First-principles data

r²SCAN with spin-orbit coupling predicts that CdHgTe<sub>2</sub> (I-42d) has an overall single-axis fraction of the CBM spin texture (r2SCAN) of 50 % and a valley splitting Δ<sub>v</sub> of the valence band edge at the r²SCAN level of 0.000 meV.
r²SCAN with spin-orbit coupling gives InScSb<sub>2</sub>B<sub>3</sub>N<sub>3</sub>Te<sub>6</sub> (P3) an overall single-axis fraction of the CBM spin texture (r2SCAN) of 50 % and a valley splitting Δ<sub>v</sub> of the valence band edge at the r²SCAN level of 77 meV.
r²SCAN with spin-orbit coupling gives N<sub>2</sub>H<sub>8</sub>Pb<sub>2</sub>BiTe<sub>3</sub>F<sub>3</sub> (R3m) an overall single-axis fraction of the CBM spin texture (r2SCAN) of 50 % and a valley splitting Δ<sub>v</sub> of the valence band edge at the r²SCAN level of 0.000 meV.